Computed values

GeSi3C3Sn in No. 156, Ge_i^{×} defect, supercell of 48 atoms by PBEsol (remark: doubtful: the cells may differ in a second way, such as a distortion that only some of them made, so their differences needn't come from the stated change) => density of states within about 0.4 eV of the Fermi level 0.118 states/eV per atom
Ti3Ta2C4 in C2/m, Nb substituting for Ta, 1 in 6 by r²SCAN+SOC => density of states within about 0.4 eV of the Fermi level 0.314 states/eV per atom
CrTiCN in No. 2, V_Cr^{×} defect (next to 4 C and 2 N), supercell of 32 atoms by r²SCAN-L => density of states within about 0.4 eV of the Fermi level 0.292 states/eV per atom, spin polarisation near the Fermi level 3.60 %, net spin moment of the cell 1.713 μB, largest spin moment on one atom 2.285 μB
YWO4 in Cmmm, neutral W-on-Y antisite, 24-atom cell by HSEsol+SOC => density of states within about 0.4 eV of the Fermi level 0.198 states/eV per atom
BaPt2Cu3 in No. 191 by SG4 => density of states within about 0.4 eV of the Fermi level 0.426 states/eV per atom
Sc8Bi3AsTe4 in No. 166, V_Bi^{×} defect, supercell of 32 atoms by BEEF-vdW => density of states within about 0.4 eV of the Fermi level 0.658 states/eV per atom
BaSrPtZn in No. 160, Ba_Sr^{×} defect, supercell of 28 atoms by r2SCAN => density of states within about 0.4 eV of the Fermi level 0.712 states/eV per atom
Nb3In in No. 223 by HISS => density of states within about 0.4 eV of the Fermi level 1.028 states/eV per atom
WPd6In in No. 123, V_W^{×} defect, supercell of 32 atoms by LDA => density of states within about 0.4 eV of the Fermi level 0.451 states/eV per atom
Chevrel-phase YMo6Se8, Br_Se defect (next to 3 Mo and 1 Y), substituted fraction x = 1/16 by vdW-DF3-opt2 => density of states within about 0.4 eV of the Fermi level 0.277 states/eV per atom
Ba2Mg2Ga in No. 15, Ga_i^{×} defect, supercell of 40 atoms by r²SCAN+SOC => density of states within about 0.4 eV of the Fermi level 0.607 states/eV per atom
Sr2Rh3PdGe4 in No. 115, H_i^{×} defect, supercell of 30 atoms by PBEsol => density of states within about 0.4 eV of the Fermi level 0.586 states/eV per atom